DFT results

Crystal & Space group & System & Theory & Result \\
\hline
Ga$_2$GeSe & I$\bar{4}$2d, no. 122 & - & DFT-HSE06 & calculated energy band gap 1.1 eV \\
HfCuRhIn & F-43m & - & DFT-PBEsol & Debye temperature derived from elastic moduli 257.2 K \\
CuAuLaCa & P3m1, no. 156 & on the lattice of CaLaIrCu & DFT-r2SCAN & basal-plane ρ$_e$-ph at 300 K 63.81 micro-ohm cm; phonon-limited electrical resistivity ρ$_c$ at 300 K 72.51 micro-ohm cm; e-ph coupling constant 0.688; electron mean free path at 300 K 2.569 nm \\
InLaYAl & F-43m & - & DFT-HSE06 & V/N 27 Å³/atom \\